Calculated properties

harmonic transition-state theory on RPBE//rev-vdW-DF2 run on the reaction MoOCl3* + BH2* → MoOCl2* + BH2Cl* on Mo(110) (remark: only an estimate, as no saddle converged) finished: log10 of the forward rate constant in s⁻¹ (200 °C, per site at unit coverages) = 1.4, log10 of the forward rate constant in s⁻¹ (300 °C, per site at unit coverages) = 3.3, log10 of the forward rate constant in s⁻¹ (400 °C, per site at unit coverages) = 4.7, log10 of the backward rate constant in s⁻¹ (300 °C, per site at unit coverages) = 6.3
harmonic transition-state theory on rev-vdW-DF2 run on AlBr2* → AlBr* + Br* on the Al-terminated Al3Ti(110) surface (remark: this method missed its lab check on barriers) finished: log10 of the forward rate constant in s⁻¹ (200 °C) = 9.1, log10 of the forward rate constant in s⁻¹ (300 °C) = 9.7, log10 of the forward rate constant in s⁻¹ (400 °C) = 10.1, log10 of the backward rate constant in s⁻¹ (300 °C, per site at unit coverages) = 12.4
harmonic transition-state theory on r²SCAN+rVV10//rev-vdW-DF2 run on reaction Ru(C6H6)* → Ru* + C6H6* on Ru/Si-terminated CsCl-type RuSi(110) (remark: the same calculation in rev-vdW-DF2 missed its lab check on barriers; only an estimate, as no saddle converged) finished: log10 of the forward rate constant in s⁻¹ (200 °C) = -6.2, log10 of the forward rate constant in s⁻¹ (300 °C) = -2.8, log10 of the forward rate constant in s⁻¹ (400 °C) = -0.3, log10 of the backward rate constant in s⁻¹ (300 °C, per site at unit coverages) = 12.0
harmonic transition-state theory on RPBE//rev-vdW-DF2 run on Co(CO)2(NO)* dissociation into Co(CO)2* and NO* on the Co/Si-terminated CoSi(100) surface (remark: no saddle was found on the path) finished: log10 of the forward rate constant in s⁻¹ (200 °C) = 11.8, log10 of the forward rate constant in s⁻¹ (300 °C) = 12.2, log10 of the forward rate constant in s⁻¹ (400 °C) = 12.5, log10 of the backward rate constant in s⁻¹ (300 °C, per site at unit coverages) = 10.3
harmonic transition-state theory on RPBE//rev-vdW-DF2 run on CH3NHCH* ⟶ CH3NHC* + H* at the Ni-terminated (100) facet of δ-phase Ni2Si (lattice constants b < a < c) finished: log10 of the forward rate constant in s⁻¹ (200 °C) = 7.7, log10 of the forward rate constant in s⁻¹ (300 °C) = 8.8, log10 of the forward rate constant in s⁻¹ (400 °C) = 9.6, log10 of the backward rate constant in s⁻¹ (300 °C, per site at unit coverages) = 11.9
harmonic transition-state theory on RPBE//rev-vdW-DF2 run on decomposition of surface-bound CH3C(CH3)OH to surface-bound CH3C(CH2)OH and hydrogen adatom on Ni(111) finished: log10 of the forward rate constant in s⁻¹ (200 °C) = 6.6, log10 of the forward rate constant in s⁻¹ (300 °C) = 7.7, log10 of the forward rate constant in s⁻¹ (400 °C) = 8.5, log10 of the backward rate constant in s⁻¹ (300 °C, per site at unit coverages) = 4.3
harmonic transition-state theory on r²SCAN+rVV10//rev-vdW-DF2 run on the reaction cyclo[CH(SiCl3)CHCHCHCH]* → cyclo[CH(SiCl2)CHCHCHCH]* + Cl* on Si-terminated C49-TiSi2(021) (axes a < c < b) (remark: the same calculation in rev-vdW-DF2 missed its lab check on barriers; DFT didn't follow the whole path) finished: log10 of the forward rate constant in s⁻¹ (200 °C) = 3.3, log10 of the forward rate constant in s⁻¹ (300 °C) = 4.6, log10 of the forward rate constant in s⁻¹ (400 °C) = 5.6, log10 of the backward rate constant in s⁻¹ (300 °C, per site at unit coverages) = -2.0, log10 of the reaction probability per collision from the gas (300 °C) = -3.1
harmonic transition-state theory on optB88-vdW//rev-vdW-DF2 run on reaction N2H4* → 2 NH2* on Ru(0001) precovered with 0.6 cymene per nm², 1.59 nm² cell, cymene: p-cymene (remark: the same calculation in rev-vdW-DF2 missed its lab check on clean surfaces' barriers) finished: log10 of the forward rate constant in s⁻¹ (200 °C) = 11.2, log10 of the forward rate constant in s⁻¹ (300 °C) = 11.6, log10 of the forward rate constant in s⁻¹ (400 °C) = 11.8, log10 of the backward rate constant in s⁻¹ (300 °C, per site at unit coverages) = -5.0
harmonic transition-state theory on RPBE//rev-vdW-DF2 run on reaction iPr-dad* → CH3CH(CH3)NCHCNCH(CH3)CH3* + H* on Si-terminated NiSi2(111), iPr-dad: 1,4-diisopropyl-1,4-diazabutadiene finished: log10 of the forward rate constant in s⁻¹ (200 °C) = 0.6, log10 of the forward rate constant in s⁻¹ (300 °C) = 2.7, log10 of the forward rate constant in s⁻¹ (400 °C) = 4.3, log10 of the backward rate constant in s⁻¹ (300 °C, per site at unit coverages) = 7.4, log10 of the reaction probability per collision from the gas (300 °C) = -9.4
harmonic transition-state theory on optB88-vdW//rev-vdW-DF2 run on the reaction W(OH)Cl4* → WCl4* + OH* on W(110) (remark: the same calculation in rev-vdW-DF2 missed its lab check on barriers) finished: log10 of the forward rate constant in s⁻¹ (200 °C) = 11.6, log10 of the forward rate constant in s⁻¹ (300 °C) = 11.9, log10 of the forward rate constant in s⁻¹ (400 °C) = 12.1, log10 of the backward rate constant in s⁻¹ (300 °C, per site at unit coverages) = 7.1
harmonic transition-state theory on r²SCAN+rVV10//rev-vdW-DF2 run on the reaction cyclo[CH2CH2CH2CHCH]* → cyclo[CH2CH2CHCHCH]* + H* on Si-terminated hexagonal MoSi2(10-11) (remark: the same calculation in rev-vdW-DF2 missed its lab check on barriers; a much lower path may exist) finished: log10 of the forward rate constant in s⁻¹ (200 °C) = -2.6, log10 of the forward rate constant in s⁻¹ (300 °C) = 0.2, log10 of the forward rate constant in s⁻¹ (400 °C) = 2.2, log10 of the backward rate constant in s⁻¹ (300 °C, per site at unit coverages) = 3.6, log10 of the reaction probability per collision from the gas (300 °C) = -3.7
harmonic transition-state theory on RPBE//rev-vdW-DF2 run on reaction Ta((CH3)3CN)(NH)* → Ta((CH3)3CNH)N* on N-terminated ε-TaN(10-11) finished: log10 of the forward rate constant in s⁻¹ (200 °C) = -2.6, log10 of the forward rate constant in s⁻¹ (300 °C) = 0.2, log10 of the forward rate constant in s⁻¹ (400 °C) = 2.2, log10 of the backward rate constant in s⁻¹ (300 °C) = 2.7
harmonic transition-state theory on r²SCAN+rVV10//rev-vdW-DF2 run on SiCl2F(ads) → SiClF(ads) + Cl(ads) on NiSi(111) with mixed Ni/Si termination (remark: the same calculation in rev-vdW-DF2 missed its lab check on barriers) finished: log10 of the forward rate constant in s⁻¹ (200 °C) = 10.4, log10 of the forward rate constant in s⁻¹ (300 °C) = 10.8, log10 of the forward rate constant in s⁻¹ (400 °C) = 11.1, log10 of the backward rate constant in s⁻¹ (300 °C, per site at unit coverages) = 5.3
harmonic transition-state theory on RPBE//rev-vdW-DF2 run on CHCHCHCHCHO* + O* → CHCHCHCCHO* + OH* on Cu(111) finished: log10 of the forward rate constant in s⁻¹ (200 °C, per site at unit coverages) = 6.5, log10 of the forward rate constant in s⁻¹ (300 °C, per site at unit coverages) = 7.7, log10 of the forward rate constant in s⁻¹ (400 °C, per site at unit coverages) = 8.5, log10 of the backward rate constant in s⁻¹ (300 °C, per site at unit coverages) = 5.3
harmonic transition-state theory on optB88-vdW//rev-vdW-DF2 run on CH3N(CH3)CH2CN(CH3)CH3* dissociation into CH3N(CH3)CH2C* and N(CH3)2* on the Al/Ni-terminated NiAl(110) surface (remark: the same calculation in rev-vdW-DF2 missed its lab check on barriers) finished: log10 of the forward rate constant in s⁻¹ (200 °C) = 7.6, log10 of the forward rate constant in s⁻¹ (300 °C) = 8.7, log10 of the forward rate constant in s⁻¹ (400 °C) = 9.5, log10 of the backward rate constant in s⁻¹ (300 °C, per site at unit coverages) = 5.0
harmonic transition-state theory on RPBE//rev-vdW-DF2 run on decomposition of surface-bound BH3 to surface-bound BH2 and hydrogen adatom on Rh(211) finished: log10 of the forward rate constant in s⁻¹ (200 °C) = 12.5, log10 of the forward rate constant in s⁻¹ (300 °C) = 12.8, log10 of the forward rate constant in s⁻¹ (400 °C) = 13.0, log10 of the backward rate constant in s⁻¹ (300 °C, per site at unit coverages) = 8.4, log10 of the reaction probability per collision from the gas (300 °C) = 0.0
harmonic transition-state theory on RPBE//rev-vdW-DF2 run on the reaction CH2C* → CHC* + H* on Mo/N-terminated β-Mo2N(001) (remark: the program warned about an electronic state) finished: log10 of the forward rate constant in s⁻¹ (200 °C) = 4.7, log10 of the forward rate constant in s⁻¹ (300 °C) = 6.2, log10 of the forward rate constant in s⁻¹ (400 °C) = 7.3, log10 of the backward rate constant in s⁻¹ (300 °C, per site at unit coverages) = 9.2
harmonic transition-state theory on RPBE//rev-vdW-DF2 run on AlCl2F(ads) → AlClF(ads) + Cl(ads) on RhAl(110) with mixed Al/Rh termination (remark: the saddle has no imaginary mode on a rigid slab) finished: log10 of the forward rate constant in s⁻¹ (200 °C) = 10.7, log10 of the forward rate constant in s⁻¹ (300 °C) = 11.1, log10 of the forward rate constant in s⁻¹ (400 °C) = 11.4, log10 of the backward rate constant in s⁻¹ (300 °C, per site at unit coverages) = 10.2, log10 of the reaction probability per collision from the gas (300 °C) = 0.0
harmonic transition-state theory on optB88-vdW//rev-vdW-DF2 run on CH2CCH* → CH2C* + CH* on Ir(111) (remark: the same calculation in rev-vdW-DF2 missed its lab check on barriers) finished: log10 of the forward rate constant in s⁻¹ (200 °C) = 4.3, log10 of the forward rate constant in s⁻¹ (300 °C) = 5.9, log10 of the forward rate constant in s⁻¹ (400 °C) = 7.0, log10 of the backward rate constant in s⁻¹ (300 °C, per site at unit coverages) = 0.4
harmonic transition-state theory on r²SCAN+rVV10//rev-vdW-DF2 run on the reaction SiH2Cl* → SiHCl* + H* on Si-terminated ZrSi2(021) (axes c < a < b) (remark: the same calculation in rev-vdW-DF2 missed its lab check on barriers) finished: log10 of the forward rate constant in s⁻¹ (200 °C) = 8.2, log10 of the forward rate constant in s⁻¹ (300 °C) = 9.0, log10 of the forward rate constant in s⁻¹ (400 °C) = 9.6, log10 of the backward rate constant in s⁻¹ (300 °C, per site at unit coverages) = 5.2
harmonic transition-state theory on rev-vdW-DF2 run on CH3Cl* → CH3* + Cl* on the Al-terminated RuAl(100) surface (remark: this method missed its lab check on barriers) finished: log10 of the forward rate constant in s⁻¹ (200 °C) = 10.3, log10 of the forward rate constant in s⁻¹ (300 °C) = 10.8, log10 of the forward rate constant in s⁻¹ (400 °C) = 11.2, log10 of the backward rate constant in s⁻¹ (300 °C, per site at unit coverages) = -9.6, log10 of the reaction probability per collision from the gas (300 °C) = -0.9
harmonic transition-state theory on optB88-vdW//rev-vdW-DF2 run on Al(Me-amd)(C2H5)2* → Al(Me-amd)(C2H5)* + C2H5* on the Al/Co-terminated CoAl(110) surface, Me-amd: N,N'-dimethylacetamidinate (remark: the same calculation in rev-vdW-DF2 missed its lab check on barriers) finished: log10 of the forward rate constant in s⁻¹ (200 °C) = 7.8, log10 of the forward rate constant in s⁻¹ (300 °C) = 8.5, log10 of the forward rate constant in s⁻¹ (400 °C) = 9.0, log10 of the backward rate constant in s⁻¹ (300 °C, per site at unit coverages) = 4.2, log10 of the reaction probability per collision from the gas (300 °C) = 0.0
harmonic transition-state theory on RPBE//rev-vdW-DF2 run on cleavage of hydrogen from surface-bound CH3CHCHC(CH3)O, with CH3CCHC(CH3)O and H both staying adsorbed, on θ-CuAl2(001) terminated by aluminum finished: log10 of the forward rate constant in s⁻¹ (200 °C) = 1.0, log10 of the forward rate constant in s⁻¹ (300 °C) = 3.0, log10 of the forward rate constant in s⁻¹ (400 °C) = 4.5, log10 of the backward rate constant in s⁻¹ (300 °C, per site at unit coverages) = 4.3, log10 of the reaction probability per collision from the gas (300 °C) = -5.9
harmonic transition-state theory on optB88-vdW//rev-vdW-DF2 run on CH3CH(CH3)CH3(ads) → CH3C(CH3)CH3(ads) + H(ads) on HfN(100) with mixed Hf/N termination (remark: the same calculation in rev-vdW-DF2 missed its lab check on barriers; the program warned about an electronic state) finished: log10 of the forward rate constant in s⁻¹ (200 °C) = -1.6, log10 of the forward rate constant in s⁻¹ (300 °C) = 0.8, log10 of the forward rate constant in s⁻¹ (400 °C) = 2.5, log10 of the backward rate constant in s⁻¹ (300 °C, per site at unit coverages) = -2.6, log10 of the reaction probability per collision from the gas (300 °C) = -10.5
harmonic transition-state theory on RPBE//rev-vdW-DF2 run on reaction Co(iPr-amd)* → Co* + iPr-amd* on Si-terminated CoSi2(111), iPr-amd: N,N'-diisopropylacetamidinate (remark: the saddle has no imaginary mode on a rigid slab) finished: log10 of the forward rate constant in s⁻¹ (200 °C) = -2.9, log10 of the forward rate constant in s⁻¹ (300 °C) = -0.3, log10 of the forward rate constant in s⁻¹ (400 °C) = 1.6, log10 of the backward rate constant in s⁻¹ (300 °C, per site at unit coverages) = 7.5
harmonic transition-state theory on RPBE//rev-vdW-DF2 run on SiH2I* → SiH2* + I* on the Si-terminated TaSi2(10-12) surface finished: log10 of the forward rate constant in s⁻¹ (200 °C) = 11.0, log10 of the forward rate constant in s⁻¹ (300 °C) = 11.3, log10 of the forward rate constant in s⁻¹ (400 °C) = 11.5
harmonic transition-state theory on rev-vdW-DF2 run on COOH* → CO* + OH* on Si-terminated NbSi2(10-12) (remark: this method missed its lab check on barriers; the surface itself rearranges) finished: log10 of the forward rate constant in s⁻¹ (200 °C) = 5.0, log10 of the forward rate constant in s⁻¹ (300 °C) = 6.5, log10 of the forward rate constant in s⁻¹ (400 °C) = 7.6, log10 of the backward rate constant in s⁻¹ (300 °C, per site at unit coverages) = -4.8
harmonic transition-state theory on rev-vdW-DF2 run on reaction Ti(CH3CH(CH3)OH)(CH3CH(CH3)O)(NH)* → Ti(CH3CH(CH3)O)(NH)* + CH3CH(CH3)OH* on N/Ti-terminated TiN(100) (remark: this method missed its lab check on barriers) finished: log10 of the forward rate constant in s⁻¹ (200 °C) = 9.5, log10 of the forward rate constant in s⁻¹ (300 °C) = 10.0, log10 of the forward rate constant in s⁻¹ (400 °C) = 10.3
harmonic transition-state theory on rev-vdW-DF2 run on Ir(CH2CHCH2)(CO)2* dissociation into Ir(CH2CHCH2)(CO)* and CO* on the Al/Ir-terminated IrAl(110) surface (remark: this method missed its lab check on barriers) finished: log10 of the forward rate constant in s⁻¹ (200 °C) = 9.9, log10 of the forward rate constant in s⁻¹ (300 °C) = 10.4, log10 of the forward rate constant in s⁻¹ (400 °C) = 10.7, log10 of the backward rate constant in s⁻¹ (300 °C, per site at unit coverages) = 5.4
harmonic transition-state theory on r²SCAN+rVV10//rev-vdW-DF2 run on decomposition of adsorbed cyclo[CH(SiCl)CHCHCHCH] to adsorbed cyclo[CH(Si)CHCHCHCH] and adsorbed Cl on Si-terminated RhSi(011) (MnP structure type, cell axes b < a < c) (remark: the same calculation in rev-vdW-DF2 missed its lab check on barriers) finished: log10 of the forward rate constant in s⁻¹ (200 °C) = 9.4, log10 of the forward rate constant in s⁻¹ (300 °C) = 10.0, log10 of the forward rate constant in s⁻¹ (400 °C) = 10.4, log10 of the backward rate constant in s⁻¹ (300 °C, per site at unit coverages) = 11.7